| Formula | Symmetry | Case | Method | Result | experimental value |
|---|---|---|---|---|---|
| trigonal Al$_6$Cu$_2$NiPt | P3m1 | - | EAM (force field) | volume per atom 15.9 Å^3/atom | - |
| orthorhombic Ag$_{14}$NiCo | Cmmm | - | DFT (PBEsol) | volume per atom 15.9 Å^3/atom | - |
| monoclinic Al$_2$Ni | C2/m | - | PET-MAD-S 1.6 (machine-learned potential) | volume per atom 13.3 Å^3/atom | - |
| trigonal LaIn$_3$As$_2$ | P$\bar{3}$m1 | constrained to the Li$_3$LaAs$_2$ lattice | r2SCAN+D3(BJ) | DOS within ~0.2 eV of E$_F$ 0.527 states/eV per atom | - |
| tetragonal In$_9$ScCa$_2$ | I4/mmm | - | SevenNet-l3i5 (machine-learned potential) | volume per atom 25.3 Å^3/atom | - |
| Li2CoCrO4 | C2/m | +1.5% uniaxial strain along [001] | DFT (PBEsol) | volume per atom 8.3 Å^3/atom | - |
| hexagonal Cu$_4$CoSr | P$\bar{6}$m2 | - | PET-OMat-S (machine-learned potential) | softest optical mode frequency at q = 0 (negative if unstable) 91.07 1/cm | - |
| orthorhombic CdPb$_2$S$_3$ | Immm | - | DFT (r2SCAN) | volume per atom 24.5 Å^3/atom | - |
| Hf2FePb | Cmcm | - | DFT (PBEsol) | DOS within ~0.2 eV of E$_F$ 0.654 states/eV per atom; near-E$_F$ spin polarization -7.33 %; maximum atom-resolved spin moment 0.940 Bohr magnetons | - |
| Ni5Cu | P-6m2 | - | PBEsol+DMFT | largest local d moment surviving at long times in the paramagnet 0.337 Bohr magnetons; largest instantaneous d-shell magnetic moment 1.041 Bohr magnetons; quasiparticle mass enhancement 1/Z 2.315 | - |
| tetragonal PtMn$_3$ | P$\bar{4}$m2 | - | DFT (PBEsol) | DOS within ~0.4 eV of E$_F$ 1.083 states/eV per atom; maximum atom-resolved spin moment 2.581 Bohr magnetons | PtMn3 (phase not stated): ordered moment 3 μB (for Mn, 77 K, atomically ordered) |
| orthorhombic Ti$_2$NbZr$_3$Ge$_4$ | Amm2 | -1.6% isotropic strain within the (100) plane | PBEsol+SOC | DOS within ~0.2 eV of E$_F$ 0.871 states/eV per atom | - |
| rhombohedral KNbO3 | R3m | -4.5% biaxial strain in the (11-20) plane, other dimensions held | DFT (r2SCAN) | total energy per atom referenced to zero strain 63.97 meV atom⁻¹; average in-plane stress (tensile positive) -20.89 GPa | - |
| RbNiO6I | P312 | on the lattice of KNiO6I | DFT (PBEsol) | K$_0$ 77 GPa | - |
| triclinic AlSb$_2$Se | P$\bar{1}$ | - | DFT (PBEsol) | volume per atom 26.6 Å^3/atom | - |
| monoclinic Sc$_3$SiCP$_2$N | Pm | - | MACE-MPA-0 (machine-learned potential) | G$_{VRH}$ 38.87 GPa; polycrystalline Young's modulus (Hill) 103.5 GPa; Poisson's ratio (Hill) 0.332; v$_L$ (polycrystal) 6.829 km/s; aggregate shear-wave velocity V$_S$ 3.425 km/s; Θ$_D$ (elastic) 456.6 K | - |